Calculated properties

Crystal & Symmetry & Case & Method & Electronic dielectric constant with a scissor shift to the HSE06 band gap & Static dielectric constant with the band gap corrected to the HSE06 value \\
\hline
AgCd2AlTe4 & I-4 & carriers: electrons & PBEsol, with the gap widened to HSE06's & 7.4 & 10.2 \\
AgAl3As2Te2 & P-4m2 & - & PBEsol, with the gap widened to HSE06's & 8.1 & 9.9 \\
AgBSe2 & I-42d & - & PBEsol, with the gap widened to HSE06's & 7.7 & 10.1 \\